When K3InPu2S6 (C2/m, no. 12) is calculated with r²SCAN+rVV10 shifted to the HSE06 gap, the computed blueshift of the absorption onset from the bandgap is 0.01 eV, the photon energy hν at the 10 per micron onset of direct absorption is 2.48 eV, the absorption coefficient at 589 nm from direct transitions is 0.00 per μm and the photovoltaic efficiency limit of a 0.5 μm film from direct optical transitions is 16.8 %. We ran r²SCAN+rVV10 shifted to the HSE06 gap on BaAg2GeSe2S2 (C2, no. 5) and found that its computed blueshift of the absorption onset from the bandgap is 1.27 eV, its photon energy hν at the 10 per micron onset of direct absorption is 2.98 eV, its absorption coefficient at 589 nm from direct transitions is 0.063 per μm and its photovoltaic efficiency limit of a 0.5 μm film from direct optical transitions is 5.7 %. When CePaN2Te (I4mm, no. 107) is calculated with r²SCAN shifted to the HSE06 gap, the computed blueshift of the absorption onset from the bandgap is 0.15 eV, the photon energy hν at the 10 per micron onset of direct absorption is 1.90 eV, the absorption coefficient at 589 nm from direct transitions is 27 per μm and the photovoltaic efficiency limit of a 0.5 μm film from direct optical transitions is 24.2 %. We ran r²SCAN shifted to the HSE06 gap on Li4SrP2 (R-3m, no. 166) and found that its computed blueshift of the absorption onset from the bandgap is 1.07 eV, its photon energy hν at the 10 per micron onset of direct absorption is 2.82 eV, its absorption coefficient at 589 nm from direct transitions is 0.00 per μm and its photovoltaic efficiency limit of a 0.5 μm film from direct optical transitions is 4.9 %. We ran r²SCAN+U shifted to the HSE06 gap on LaMo2O6 (P2_1, no. 4) and found that its computed blueshift of the absorption onset from the bandgap is 0.05 eV, its photon energy hν at the 10 per micron onset of direct absorption is 2.05 eV, its absorption coefficient at 589 nm from direct transitions is 17 per μm and its photovoltaic efficiency limit of a 0.5 μm film from direct optical transitions is 24.9 %. We ran r²SCAN shifted to the HSE06 gap on Sr8Cr3N8 (C2/m, no. 12) and found that its computed blueshift of the absorption onset from the bandgap is 0.07 eV, its photon energy hν at the 10 per micron onset of direct absorption is 0.68 eV, its absorption coefficient at 589 nm from direct transitions is 12 per μm and its photovoltaic efficiency limit of a 0.5 μm film from direct optical transitions is 13.0 %. We ran r²SCAN shifted to the HSE06 gap on Na4PdU3N8 (C2/m, no. 12) and found that its computed blueshift of the absorption onset from the bandgap is 0.05 eV, its photon energy hν at the 10 per micron onset of direct absorption is 2.58 eV, its absorption coefficient at 589 nm from direct transitions is 2.1 per μm and its photovoltaic efficiency limit of a 0.5 μm film from direct optical transitions is 19.9 %. When Cs3Te2OF10 (I4/mmm) is calculated with r²SCAN shifted to the HSE06 gap, the computed blueshift of the absorption onset from the bandgap is 0.11 eV, the photon energy hν at the 10 per micron onset of direct absorption is 1.22 eV, the absorption coefficient at 589 nm from direct transitions is 0.00 per μm and the photovoltaic efficiency limit of a 0.5 μm film from direct optical transitions is 6.8 %. When Li2GeAt4 (C2/m, no. 12) is calculated with r²SCAN shifted to the HSE06 gap with spin–orbit coupling, the computed blueshift of the absorption onset from the bandgap is 0.10 eV, the photon energy hν at the 10 per micron onset of direct absorption is 2.08 eV, the absorption coefficient at 589 nm from direct transitions is 11 per μm and the photovoltaic efficiency limit of a 0.5 μm film from direct optical transitions is 29.1 %. When Ca4BiTe2I (I4/mmm, no. 139) is calculated with r²SCAN shifted to the HSE06 gap with spin–orbit coupling, the computed blueshift of the absorption onset from the bandgap is 0.20 eV, the photon energy hν at the 10 per micron onset of direct absorption is 2.55 eV, the absorption coefficient at 589 nm from direct transitions is 6.4 per μm and the photovoltaic efficiency limit of a 0.5 μm film from direct optical transitions is 27.3 %. When Cd2MnPuO6 (R-3, no. 148) is calculated with r²SCAN+U shifted to the HSE06 gap, the computed blueshift of the absorption onset from the bandgap is 0.05 eV, the photon energy hν at the 10 per micron onset of direct absorption is 2.50 eV, the absorption coefficient at 589 nm from direct transitions is 0.00 per μm and the photovoltaic efficiency limit of a 0.5 μm film from direct optical transitions is 12.5 %. We ran r²SCAN shifted to the HSE06 gap on BaTiS3 (barium titanium trisulfide) (Cc, no. 9) and found that its computed blueshift of the absorption onset from the bandgap is 0.37 eV, its photon energy hν at the 10 per micron onset of direct absorption is 1.87 eV, its absorption coefficient at 589 nm from direct transitions is 20 per μm and its photovoltaic efficiency limit of a 0.5 μm film from direct optical transitions is 23.1 %. We ran r²SCAN shifted to the HSE06 gap on Ca2Y3NpN6 (C2/m) and found that its computed blueshift of the absorption onset from the bandgap is 0.39 eV, its photon energy hν at the 10 per micron onset of direct absorption is 2.25 eV, its absorption coefficient at 589 nm from direct transitions is 1.2 per μm and its photovoltaic efficiency limit of a 0.5 μm film from direct optical transitions is 16.0 %. When Cs2Li4BiSb (Pmm2, no. 25) is calculated with r²SCAN+rVV10 shifted to the HSE06 gap, the computed blueshift of the absorption onset from the bandgap is 0.62 eV, the photon energy hν at the 10 per micron onset of direct absorption is 2.27 eV, the absorption coefficient at 589 nm from direct transitions is 5.9 per μm and the photovoltaic efficiency limit of a 0.5 μm film from direct optical transitions is 20.5 %. When VCrGa (I4mm) is calculated with r²SCAN shifted to the HSE06 gap, the computed blueshift of the absorption onset from the bandgap is 0.99 eV, the photon energy hν at the 10 per micron onset of direct absorption is 1.86 eV, the absorption coefficient at 589 nm from direct transitions is 33 per μm and the photovoltaic efficiency limit of a 0.5 μm film from direct optical transitions is 7.5 %. When BiSe2 (bismuth diselenide) (C2/m, no. 12) is calculated with r²SCAN+rVV10 shifted to the HSE06 gap, the computed blueshift of the absorption onset from the bandgap is 0.30 eV, the photon energy hν at the 10 per micron onset of direct absorption is 1.55 eV, the absorption coefficient at 589 nm from direct transitions is 26 per μm and the photovoltaic efficiency limit of a 0.5 μm film from direct optical transitions is 21.3 %. We ran r²SCAN+rVV10 shifted to the HSE06 gap on RbMg4AsP2 (P4/mmm, no. 123) and found that its computed blueshift of the absorption onset from the bandgap is 0.62 eV, its photon energy hν at the 10 per micron onset of direct absorption is 3.34 eV, its absorption coefficient at 589 nm from direct transitions is 0.00 per μm and its photovoltaic efficiency limit of a 0.5 μm film from direct optical transitions is 10.0 %. We ran r²SCAN+rVV10 shifted to the HSE06 gap on Rb3SmTb2Te6 (C2/m) (remark: 4f levels left out) and found that its computed blueshift of the absorption onset from the bandgap is 0.89 eV, its photon energy hν at the 10 per micron onset of direct absorption is 2.89 eV, its absorption coefficient at 589 nm from direct transitions is 0.00 per μm and its photovoltaic efficiency limit of a 0.5 μm film from direct optical transitions is 4.5 %. When CaZn3V4O12 (P-1, no. 2) is calculated with r²SCAN+U shifted to the HSE06 gap, the computed blueshift of the absorption onset from the bandgap is 0.20 eV, the photon energy hν at the 10 per micron onset of direct absorption is 2.45 eV, the absorption coefficient at 589 nm from direct transitions is 0.00 per μm and the photovoltaic efficiency limit of a 0.5 μm film from direct optical transitions is 15.5 %. When VS2I2 (P-1) is calculated with r²SCAN+rVV10 shifted to the HSE06 gap, the computed blueshift of the absorption onset from the bandgap is 0.11 eV, the photon energy hν at the 10 per micron onset of direct absorption is 2.52 eV, the absorption coefficient at 589 nm from direct transitions is 0.00 per μm and the photovoltaic efficiency limit of a 0.5 μm film from direct optical transitions is 17.6 %. We ran r²SCAN+rVV10 shifted to the HSE06 gap on Tl2SrUS4 (P2/m, no. 10) and found that its computed blueshift of the absorption onset from the bandgap is 0.70 eV, its photon energy hν at the 10 per micron onset of direct absorption is 3.25 eV, its absorption coefficient at 589 nm from direct transitions is 0.00 per μm and its photovoltaic efficiency limit of a 0.5 μm film from direct optical transitions is 6.4 %. When BaWN3 (P1) is calculated with r²SCAN shifted to the HSE06 gap, the computed blueshift of the absorption onset from the bandgap is 0.41 eV, the photon energy hν at the 10 per micron onset of direct absorption is 2.36 eV, the absorption coefficient at 589 nm from direct transitions is 0.00 per μm and the photovoltaic efficiency limit of a 0.5 μm film from direct optical transitions is 14.6 %. When CsIrS2 (R-3m) is calculated with r²SCAN shifted to the HSE06 gap, the computed blueshift of the absorption onset from the bandgap is 0.25 eV, the photon energy hν at the 10 per micron onset of direct absorption is 2.91 eV, the absorption coefficient at 589 nm from direct transitions is 0.00 per μm and the photovoltaic efficiency limit of a 0.5 μm film from direct optical transitions is 10.9 %. When CsRbSe5 (Cm, no. 8) is calculated with r²SCAN+rVV10 shifted to the HSE06 gap, the computed blueshift of the absorption onset from the bandgap is 0.12 eV, the photon energy hν at the 10 per micron onset of direct absorption is 2.03 eV, the absorption coefficient at 589 nm from direct transitions is 13 per μm and the photovoltaic efficiency limit of a 0.5 μm film from direct optical transitions is 25.6 %. We ran r²SCAN+rVV10 shifted to the HSE06 gap on BaAu2SnSeS3 (P1) and found that its computed blueshift of the absorption onset from the bandgap is 1.04 eV, its photon energy hν at the 10 per micron onset of direct absorption is 2.72 eV, its absorption coefficient at 589 nm from direct transitions is 0.20 per μm and its photovoltaic efficiency limit of a 0.5 μm film from direct optical transitions is 9.3 %. When Tl2HgBr8 (C2/m) is calculated with r²SCAN+rVV10 shifted to the HSE06 gap, the computed blueshift of the absorption onset from the bandgap is 0.15 eV, the photon energy hν at the 10 per micron onset of direct absorption is 3.05 eV, the absorption coefficient at 589 nm from direct transitions is 0.00 per μm and the photovoltaic efficiency limit of a 0.5 μm film from direct optical transitions is 14.6 %. When Ca3ReH7 (P63/mmc) is calculated with r²SCAN shifted to the HSE06 gap, the computed blueshift of the absorption onset from the bandgap is 0.28 eV, the photon energy hν at the 10 per micron onset of direct absorption is 3.04 eV, the absorption coefficient at 589 nm from direct transitions is 0.00 per μm and the photovoltaic efficiency limit of a 0.5 μm film from direct optical transitions is 9.3 %. When Na3Pa2NbN6 (C2/m, no. 12) is calculated with r²SCAN shifted to the HSE06 gap, the computed blueshift of the absorption onset from the bandgap is 0.53 eV, the photon energy hν at the 10 per micron onset of direct absorption is 3.09 eV, the absorption coefficient at 589 nm from direct transitions is 0.00 per μm and the photovoltaic efficiency limit of a 0.5 μm film from direct optical transitions is 6.0 %. When C12H10CdCl2N6S2 (P2/c, no. 13) is calculated with r²SCAN+rVV10 shifted to the HSE06 gap, the computed blueshift of the absorption onset from the bandgap is 0.30 eV, the photon energy hν at the 10 per micron onset of direct absorption is 1.50 eV, the absorption coefficient at 589 nm from direct transitions is 0.00 per μm and the photovoltaic efficiency limit of a 0.5 μm film from direct optical transitions is 17.4 %. When RbTl3I4 (Cmmm, no. 65) is calculated with r²SCAN shifted to the HSE06 gap with spin–orbit coupling, the computed blueshift of the absorption onset from the bandgap is 0.08 eV, the photon energy hν at the 10 per micron onset of direct absorption is 3.20 eV, the absorption coefficient at 589 nm from direct transitions is 0.00 per μm and the photovoltaic efficiency limit of a 0.5 μm film from direct optical transitions is 11.9 %. We ran r²SCAN+rVV10 shifted to the HSE06 gap on RhSbS3 (P2_1/m, no. 11) and found that its computed blueshift of the absorption onset from the bandgap is 0.44 eV, its photon energy hν at the 10 per micron onset of direct absorption is 1.19 eV, its absorption coefficient at 589 nm from direct transitions is 29 per μm and its photovoltaic efficiency limit of a 0.5 μm film from direct optical transitions is 14.9 %. We ran r²SCAN+U+rVV10 shifted to the HSE06 gap on Tl3CrBr6 (P2_1/c, no. 14) and found that its computed blueshift of the absorption onset from the bandgap is 0.11 eV, its photon energy hν at the 10 per micron onset of direct absorption is 2.55 eV, its absorption coefficient at 589 nm from direct transitions is 0.00 per μm and its photovoltaic efficiency limit of a 0.5 μm film from direct optical transitions is 16.0 %.